When Rh(cyclo[CCH2CH2CHCHCH2CH2CH])(EtCp) adsorbed on Rh(100) is calculated with rev-vdW-DF2 (remark: this method missed its lab check; an adsorbate's ring lies on the surface, and has nearly left its metal; some starts fell apart, so it may be short-lived), the formation energy E_f with respect to solid rhodium and gaseous CH4 and H2 is 11.41 eV. We ran rev-vdW-DF2 on the band of the antisymmetric Mo-N stretch of NH bonded to three Mo (the lower in wavenumber of 2 such; one mode per cell) at the reacting site after the step NH2* → NH* + H* (earlier: NH2 is adsorbed alone) on clean Mo(110) (1.1 nm² surface cell) (remark: not checked against measurements; the product may have lower forms) and found that its IR intensity per cell with the field normal to the surface is 0.0 km/mol. We ran ωB97M-V//r2SCAN+rVV10 on the reaction O-Mn(C5H5)* + H2S → O-Mn(SH)* + CpH (co-reactant's ligand exchange; following O-H* + MnCp2 → O-Mn(C5H5)* + CpH; the grafted Mn is bonded to one O and one OH of the surface) on SiO2(101) surface (α-cristobalite) bearing 4.9 OH/nm² as single silanols (1.63 nm² supercell) (remark: r2SCAN+rVV10 missed its lab check on barriers; the reference surface isn't in its lowest form; the reference surface relaxed to a lower form) and found that its energy barrier measured from the adsorbed state is 0.68 eV, its ΔE‡ measured from the infinitely separated reactants is 0.15 eV, its reverse activation energy from the adsorbed products is 1.02 eV and its overall activation energy, largest rise from any state to a later one, with desorption included is 0.81 eV. We ran DD-RSH-CAM on Pd on Sn's site in Zn2SnO4 in P4122 (remark: the carriers may be the host's own; a charge may not be stable) and found that its highest stable defect charge state is 2 e. When Sc- and Mo-codoped o-Hf0.5Zr0.5O2 (Pca2₁), Sc at 12.5% and Mo at 6.25% of the cation sublattice (zero pressure, single Hf13Zr13Sc4Mo2O64 SQS realization, lowest switching path found with all atoms free to move independently, 32 f.u.) is calculated with HSE06 on r2SCAN+rVV10 geometries, the theoretical bandgap energy (at the transition state) is 3.36 eV. We ran r2SCAN ΔSCF on r2SCAN+rVV10 geometries on a C atom (bonded to 2 H, C and S) of intact adsorbed EtSH on unfunctionalized (0001) face of hexagonal La2O3 (surface coverage 0.83 nm⁻²) (remark: its lab check passed, but had no case like this; at best metastable, as a reacted form is lower; a little less sure, as it converged slowly) and found that its BE(C 1s) relative to E_vac of the surface prior to adsorption (single-line experimental calibration) is 290.64 eV. When Ge/Al(100) (single adatom) is calculated with transition-state theory on r2SCAN+rVV10 (remark: this method missed its lab check on barriers; the prefactor is assumed, and may be tenfold off), the per-path rate constant for adatom exchange with a surface atom at 25 °C is 0.023 s⁻¹, the per-path rate constant for adatom exchange with a surface atom at 100 °C is 16 s⁻¹, the per-path rate constant for adatom exchange with a surface atom at 250 °C is 27000 s⁻¹ and the per-path rate constant for adatom exchange with a surface atom at 400 °C is 1.6e+06 s⁻¹. We ran r2SCAN ΔSCF on an O atom (of a hydroxyl; neighbours Ga at 1.95 Å (which has 3 O), Zn at 2.05 Å (4 O); H at 0.970 Å; 0.97 Å from the defect) at interstitial H (charge -1; as a hydroxyl; nearest metals Ga at 2.5 Å, Zn at 2.6 Å, Zn at 2.7 Å, Ga at 2.7 Å and Ga at 3.6 Å) in amorphous Ga-Zn oxide (Ga:Zn = 1:1) (remark: a learned potential made the glass; metals trap two of the electrons; includes a lasting rearrangement of the glass; without the cell's charged background, about 0.2 eV higher per unit of positive charge) and found that its O 1s BE shift vs. mean O BE of the defect-free film is 1.45 eV.